First-principles data

macedonite (lead titanium oxide), Rh(Pb); DD-RSH-CAM; r_min(Rh–O), charge state q = +2 1.87 angstrom; Rh displacement from the ideal lattice site, charge state +2 1.20 angstrom; r_min(Rh–O), charge state q = +1 1.94 angstrom; Rh displacement from the ideal lattice site, charge state +1 1.03 angstrom; r_min(Rh–O), charge state q = 0 2.01 angstrom; Rh displacement from the ideal lattice site, charge state 0 1.60 angstrom